DFT results

## Ga2TeSe (P-6m2)
DFT-LDA results
remark: without LO-TO splitting
maximum zone-center phonon frequency (no LO-TO splitting): 299 cm-1

## ordered PbS₀.₂₅Se₀.₇₅ (P4/mmm), -4.5% uniaxial strain along [001]
DFT (PBE) results
remark: without LO-TO splitting
maximum zone-center phonon frequency (no LO-TO splitting): 212 cm-1

## Sr2CrVO6 (P4/mmm)
PET-OMat-S (machine-learned potential) results
remark: not the ground state; without LO-TO splitting
maximum zone-center phonon frequency (no LO-TO splitting): 677 cm-1

## half-Heusler ScPtSb
DFT (PBE) results
remark: without LO-TO splitting
maximum zone-center phonon frequency (no LO-TO splitting): 217 cm-1

## NiCuAl₂ (P4/mmm), -4.5% biaxial strain in the (110) plane
DFT (PBE) results
remark: without LO-TO splitting
maximum zone-center phonon frequency (no LO-TO splitting): 390 cm-1

## Mg₄TiSnO₈ (F4̄3m)
MACE-MPA-0 (machine-learned potential) results
remark: without LO-TO splitting
maximum zone-center phonon frequency (no LO-TO splitting): 708 cm-1

## Cd₂HfSnO₆ (P4/m)
MACE-MPA-0 (machine-learned potential) results
remark: without LO-TO splitting
maximum zone-center phonon frequency (no LO-TO splitting): 718 cm-1

## RuMn (Pm3̄m)
PET-OMat-S (machine-learned potential) results
remark: without LO-TO splitting
maximum zone-center phonon frequency (no LO-TO splitting): 221 cm-1